[DFT-HSE06] KMgTlSiTe₄ (I222, No. 23), Br-on-Te substitution, sublattice concentration 1/16: unit-cell parameter a = 7.153 angstrom, b-axis lattice constant = 8.583 angstrom, lattice parameter c = 8.617 angstrom, mean dopant–neighbour distance over the 2 closest atoms = 2.932 angstrom, relative change in volume per atom = 0.834 %
[r2SCAN+rVV10] Sr₈Ca (I4/mmm, No. 139), (100) facet, thickness t = 12.4 Å: E_vac − EF = 2.67 eV
[DFT-PBEsol] Ag₁₄GaGe (Amm2, No. 38), neutral N interstitial, periodic cell with 32 atoms: near-Fermi-level density of states (DOS, window half-width ≈ 0.4 eV) = 0.277 states/eV per atom
[r2SCAN+SOC] Hf₄AuGeN₂ (P-6m2, No. 187), As-on-Au substitution, sublattice concentration 1/4: substitution energy E_sub = -0.11 eV
[DFT-PBEsol] Zr2NbVO8F2 (Cm) (remark: doubtful): hole conductivity effective mass (directional harmonic mean) = 6.283 mₑ
[DFT-PBEsol] InAlAsSb (P3m1, No. 156), Mg-on-In substitution (next to 1 As and 3 Sb), sublattice concentration 1/8 (remark: doubtful: the moment doesn't fit the electron count, so bands are partly filled on this k-mesh): calculated E_gap (HOMO-LUMO) = 0.000 eV
[DFT-PBEsol] Zr2MnCu (P4/mmm), Re substituting for Mn, 1 in 8: unit-cell parameter a = 3.197 angstrom, lattice parameter c = 6.387 angstrom, mean dopant–neighbour distance over the 8 closest atoms = 2.766 angstrom, relative change in volume per atom = 0.891 %
[optB88-vdW] Ca4AuZn (P4/mmm): near-Fermi-level density of states (DOS, window half-width ≈ 0.2 eV) = 0.814 states/eV per atom
[BEEF-vdW] HfSnS₃Se (P3m1, No. 156), P-on-S substitution (site 4 of 6), sublattice concentration 1/18: net μ_spin per cell = 0.997 μ_B, largest atomic spin magnetic moment = 0.299 μ_B
[DFT-PBEsol] PdZn₅ (Amm2, No. 38), (110) facet, thickness t = 3.5 Å: surface energy γ = 1.12 J/m²
[HISS] LiO2 (Pa-3), (001) surface, 12.0 Å film (remark: doubtful: it includes the strain energy of another functional's geometry): surface energy γ = -2.14 J/m²
[DFT (LDA)] Ba₂PtNi (R3m, No. 160), (11-20) facet, thickness t = 6.5 Å (remark: doubtful: the smearing may have much effect on the result): largest atomic spin magnetic moment = 0.001 μ_B